Q: What does HSE06 give for interstitial O in an amorphous Al2O3 stack with Mo(110) electrodes on both sides and 6.2 extra O per nm² (z = 3.5 Å from the electrode's outer plane, interface 1, within a-Al2O3, 8.9×10¹³ cm⁻²) (remark: one site in one model; the defect moves or rebonds away from this site; only one void was searched; not checked against measurements)?
A: The defect formation energy at the electrode Fermi level, referenced to O2 molecules is -4.48 eV.

Task: estimate the r²SCAN result for LuPt2Si in Pnma (r2SCAN structure, axes c < b < a).
Answer: a-axis ρ₀λ figure of merit in the constant-mean-free-path approximation 35.6 ×10⁻¹⁶ Ω m², product of bulk resistivity and electron mean free path for current along b, with constant mean free path 19.2 ×10⁻¹⁶ Ω m², ρ₀λ product along c (constant mean free path approximation) 18.4 ×10⁻¹⁶ Ω m² and resistivity scaling figure of merit ρλ (constant-λ approximation, from orientation-averaged σ) 22.3 ×10⁻¹⁶ Ω m²

Q: What does PBEsol give for the A-type step on the (111) surface of CoSi2 (cobalt disilicide) (fluorite structure, unreconstructed, terrace ending in a whole Si-Co-Si layer, one layer high, from the vicinal (223) surface with terraces 15.2 Å wide, second lowest-energy edge termination in PBEsol at midway chemical potentials, whose least coordinated atom is Si with 5 neighbours, stoichiometric, mean over the Si atoms with 6 neighbours within 2.76 Å)?
A: The atomic shift from the bulk-truncated position perpendicular to the vicinal plane (positive toward the vacuum) is -0.16 Å and the average bond length change relative to bulk is -2.2 %.

Task: estimate the PBE0-D3(BJ)//ωB97X-D3(BJ) result for the gas-phase dissociative ionization e⁻ + AlF2Br → AlF2 + Br⁺ + 2 e⁻ (remark: not checked against measurements).
Answer: thermochemical threshold at 0 K 15.92 eV

Task: estimate the CCSD(T)//ωB97X-D3(BJ) result for the dissociative attachment process e + IrI(CO)3 → I + Ir(CO)3⁻ in the gas phase (remark: not checked against measurements).
Answer: thermochemical threshold at 0 K 0.41 eV

Task: estimate the r²SCAN result for zinc blende Al0.67Sc0.33N doped with 2.08% Lu on the cation sites (no applied stress, one SQS realization with cell contents Al31Sc16LuN48) (remark: the same calculation in HSE06 missed its lab check).
Answer: computed bandgap (counting any defect levels) 3.2 eV

Q: What does PBE0-D3(BJ)/SMD//B3LYP-D4 with 12 explicit outer waters give for the addition of one C3H3N2⁻ ligand to [Ag(H2O)4]⁺ in water to form neutral [Ag(C3H4N2)(OH)] with loss of 3 H2O (ligand, in any protonation state: imidazole) (remark: the same calculation in ωB97M-V/SMD missed its lab check; the method's mean absolute error on like measurements is 2.2 log units)?
A: The binding constant expressed as log10 K at 25 °C is 8.5.

Q: What does rev-vdW-DF2 give for Ta(NtBu)(NEt2)3 adsorbed on Ru(0001), with a quarter layer of O in hcp hollows (2×2) (coverage 0.57 per nm², intact)?
A: The shortest Ta_ads–O_surf bond distance is 2.43 Å.

Q: What does r2SCAN+rVV10 give for a free-standing (100) film of 6 cation layers cut from non-polar orthorhombic (Pbcn) Hf0.5Zr0.5O2 (indexed on a 4.9 × 5.7 × 5.2 Å cell, Hf and Zr in alternate planes, with 1 H2O taken up on each face per 30 Å² cell) (remark: not checked against measurements)?
A: The distance between cation planes 1 and 2, counting inward from the surface (average of top and bottom faces) is 2.496 Å, the distance between cation planes 2 and 3, counting inward from the surface (average of top and bottom faces) is 2.474 Å and the distance between cation planes 3 and 4, counting inward from the surface (average of top and bottom faces) is 2.477 Å.

Q: What does scalar-relativistic r2SCAN give for an isolated system of one neutral sodium atom and one neutral sulfur atom (lowest-energy state found, μ > 0 for S(δ+) polarity)?
A: The dipole at 0.4 Å internuclear separation is -0.42 D, the dipole at 0.45 Å internuclear separation is -0.90 D, the dipole at 0.5 Å internuclear separation is -1.18 D, the dipole at 0.6 Å internuclear separation is -1.76 D, the dipole at 0.7 Å internuclear separation is -2.20 D and the dipole at 0.8 Å internuclear separation is -2.35 D.

Task: estimate the LC-ωPBE-D3(BJ)/SMD//B3LYP-D4 result for the wet-etch reaction in which liquid water breaks the Si-Si bond of silicon modeled as a SiH2(OH)-SiH(SiH3)2 cluster (direct mechanism in pure water, no adduct, 3 extra explicit H2O) (remark: this method missed its lab check).
Answer: Gibbs free energy of the reactant complex relative to the separated reactants at 25 °C 13.3 kJ/mol, Gibbs energy change ΔG at 25 °C on going from the separate reactants to the first transition state (in which Si–O forms, Si–Si breaks and H is transferred) 96.9 kJ/mol, ΔG(INT) relative to isolated reactants (bond cleaved, new group on central atom, T = 25 °C) 76.8 kJ/mol, ΔG(separated reactants → TS2) at 25 °C (H transfer) 72.8 kJ/mol and Gibbs free energy change from the separated reactants to the product complex at 25 °C -68.5 kJ/mol

Q: What does HSE06 give for an oxygen divacancy (VO–VO) in hexagonal lanthanum oxide in P-3m1 (charge +1, spin 1/2, on the O site with 6 La at a mean 2.73 Å and the O site with 4 La at a mean 2.39 Å, about Cs symmetry, nucleus: La with 6 O at 2.32 to 2.76 Å, 6.82 Å from the atom with the most spin, mean of 2 alike) (remark: hardly checked against measurements for such a metal; the orbital term is left out, and may be large; the isotropic part lacks core polarization)?
A: The isotropic HFCC for lanthanum-139 is 110 MHz and the lanthanum-139 axial hyperfine parameter b (with A∥ = a + 2b) is 15.7 MHz.